crystal  symmetry  functional  computed smallest direct band-gap energy E$_g$,dir [eV]
NaMnSb  P4/nmm  HSE06  1.72